Calculated properties

Mo2C (dimolybdenum carbide) [No. 162], B(C) (site 1 of 2), 1/9 substitution
functional: SevenNet-l3i5 (machine-learned potential)
ΔE_sub: -0.37 eV

TlFeSe2 [C2/m]
functional: HSE
remark: not the ground state; doubtful
density of electronic states g(E) within roughly 0.2 eV on either side of the Fermi level: 0.375 states/eV per atom

Ga4SnSb2Te [I-42m], P substituting for Te, 1 in 4
functional: r²SCAN
unit-cell edge length a: 6.096 Å
unit-cell parameter c: 12.31 Å
doped-site bond distance d_avg, averaged over the 4 nearest neighbours: 2.424 Å
relative variation of the volume per atom: -2.773 %

VSe2 (vanadium diselenide) [No. 187], two-dimensional (2D) nanosheet, 2 layers thick
functional: r2SCAN+D3(BJ)
cleaving energy: 0.46 J m-2

CoCu [No. 156], Ni(Co) (site 5 of 7), Ni doping level: 14.3%
functional: GGA-PBEsol
density of electronic states g(E) within roughly 0.4 eV on either side of the Fermi level: 0.788 states/eV per atom
degree of spin polarisation around E_F: -52.25 %
total spin magnetic moment of the cell: 10.13 μ_B
maximum local spin moment: 1.655 μ_B

Hf2TiTe6 [P-3m1], neutral Te vacancy (site 2 of 3), 36-atom cell
functional: HSE06+D3(BJ)
remark: doubtful: the k-mesh, or the interpolation on it, may be too coarse
density of electronic states g(E) within roughly 0.4 eV on either side of the Fermi level: 0.206 states/eV per atom

Ni3AsS(110) surface [No. 26], 9.5 Å thick layer
functional: MS-PBEl
work function: 4.74 eV

Ca2HfPt7P3 [No. 22], Co(Pt) (site 2 of 4), 1/14 substitution
functional: PET-OMat-S (machine-learned potential)
ΔE_sub: 0.85 eV

LaPdAuGe2(100) surface [No. 129], 8.8 Å thick layer
functional: GGA-PBEsol
density of electronic states g(E) within roughly 0.2 eV on either side of the Fermi level: 0.648 states/eV per atom

NbAu2 [No. 191], Mn(Au), 1/18 substitution
functional: HSE
density of electronic states g(E) within roughly 0.4 eV on either side of the Fermi level: 0.306 states/eV per atom
degree of spin polarisation around E_F: -20.52 %
maximum local spin moment: 4.322 μ_B

KCrSeTe [No. 160]
functional: LDA
maximum local spin moment: 3.502 μ_B

Pd4NiCuSn2 [No. 47], Pt(Pd) (site 1 of 3), Pt doping level: 6.25%
functional: r²SCAN
density of electronic states g(E) within roughly 0.4 eV on either side of the Fermi level: 0.379 states/eV per atom

Ca2Ru2O7 [No. 141], Pd(Ru), 1/8 substitution
functional: r²SCAN
unit-cell edge length a: 7.190 Å
unit-cell parameter c: 10.17 Å
doped-site bond distance d_avg, averaged over the 6 nearest neighbours: 2.012 Å
relative variation of the volume per atom: 0.161 %

Na2AuCoO4(010) surface [No. 38], 7.2 Å thick layer
functional: r²SCAN
remark: not the ground state
maximum local spin moment: 1.627 μ_B

Cs2MnBr6, (111) film, about 12 Å thick (on the ordered crystal's own axes), with Tl for the outermost Cs
functional: GGA-PBEsol
valence band maximum below the vacuum level: 6.54 eV

Sr4MoO6 [No. 167], K(Sr) (6-fold site), 1/16 substitution
functional: r²SCAN
density of electronic states g(E) within roughly 0.4 eV on either side of the Fermi level: 0.241 states/eV per atom
degree of spin polarisation around E_F: 96.79 %
total spin magnetic moment of the cell: 7 μ_B
maximum local spin moment: 1.426 μ_B